Task: estimate the PET-MAD-S 1.6+D3(BJ) (machine-learned potential) result for a zinc-blende SiC(1 1 0) slab (6.2-Å-thick slab passivated with hydrogen).
Answer: surface formation energy with respect to the bulk and H₂ molecules 0.270 J/m²

Task: estimate the PBE result for a lonsdaleite Ge(101̄1) slab (17.1-Å-thick slab passivated with hydrogen).
Answer: surface formation energy with respect to the bulk and H₂ molecules 0.406 J/m²

Q: What does PBE give for an ordered Si₀.₅Ge₀.₅(112̄0) slab [P3m1] (6.0-Å-thick slab passivated with hydrogen)?
A: The surface formation energy with respect to the bulk and H₂ molecules is 0.211 J/m².

Task: estimate the PET-OMat-S (machine-learned potential) result for the (11-20) surface of GeSi3 [R3m] (3.9 Å film, hydrogen-capped).
Answer: surface formation energy with respect to the bulk and H₂ molecules 0.109 J/m²